1. gas-phase dissociative electron attachment e⁻ + SnCl2(NMe3) → SnCl2⁻ + NMe3: B2GP-PLYP-D3(BJ)//ωB97X-D3(BJ) (remark: not checked against measurements) E$_{th}$ (thermochemical, 0 K) -0.33 eV
2. gas-phase dissociative electron attachment e⁻ + NiMe2 → NiMe⁻ + CH3: r²SCAN-D4//ωB97X-D3(BJ) (remark: not checked against measurements; a ground state's spin is unsure) E$_{th}$ (thermochemical, 0 K) 1.34 eV
3. the gas-phase ion-pair formation e⁻ + AuCl(C2H4) → Au(C2H4)⁺ + Cl⁻ + e⁻: r²SCAN-D4//ωB97X-D3(BJ) (remark: not checked against measurements) E$_{th}$ (thermochemical, 0 K) 7.94 eV
4. gas-phase ion-pair dissociation e⁻ + TaO$_2$H → Ta(O)H⁺ + O⁻ + e⁻: B2GP-PLYP-D3(BJ)//ωB97X-D3(BJ) (remark: not checked against measurements; a ground state's spin is unsure) E$_{th}$ (thermochemical, 0 K) 13.63 eV
5. the gas-phase dissociative electron attachment e⁻ + RhH(OAc)2 → RhH(OAc)⁻ + OAc: PBE0-D3(BJ)//ωB97X-D3(BJ) (remark: not checked against measurements) E$_{th}$ (thermochemical, 0 K) 2.21 eV
6. the gas-phase ion-pair formation e⁻ + CH2NH2 → NH2CH⁺ + H⁻ + e⁻, parent molecule: aminomethyl radical: B2GP-PLYP-D3(BJ)//ωB97X-D3(BJ) (remark: not checked against measurements) E$_{th}$ (thermochemical, 0 K) 10.72 eV
7. the gas-phase dissociative ionization e⁻ + InMe2(NSi2H6) → InMe(NSi2H6) + CH3⁺ + 2 e⁻: B2GP-PLYP-D3(BJ)//ωB97X-D3(BJ) (remark: not checked against measurements) E$_{th}$ (thermochemical, 0 K) 12.41 eV
8. the gas-phase dissociative ionization e⁻ + benzotriazole → C6H4N3 (SMILES c1ccc2c(c1)[N]N=N2) + H⁺ + 2 e⁻: ωB97M-V//ωB97X-D3(BJ) E$_{th}$ (thermochemical, 0 K) 17.92 eV
9. gas-phase dissociative ionization e⁻ + GaMe3(PH3) → GaMe2(PH3)⁺ + CH3 + 2 e⁻: ωB97M-V//ωB97X-D3(BJ) (remark: not checked against measurements) E$_{th}$ (thermochemical, 0 K) 8.44 eV
10. gas-phase dissociative ionization e⁻ + Ni(MeCp)2 → Ni(MeCp) + MeCp⁺ + 2 e⁻: B2GP-PLYP-D3(BJ)//ωB97X-D3(BJ) (remark: not checked against measurements; a ground state's spin is unsure) E$_{th}$ (thermochemical, 0 K) 10.94 eV
11. the gas-phase dissociative ionization e⁻ + NiPr2 → NiPr + iPr⁺ + 2 e⁻, parent molecule: diisopropylaminyl radical: PBE0-D3(BJ)//ωB97X-D3(BJ) (remark: not checked against measurements) E$_{th}$ (thermochemical, 0 K) 10.35 eV
12. gas-phase dissociative electron attachment e⁻ + TeH(NMe2) → Te(NMe2)⁻ + H: B2GP-PLYP-D3(BJ)//ωB97X-D3(BJ) (remark: not checked against measurements) E$_{th}$ (thermochemical, 0 K) 0.86 eV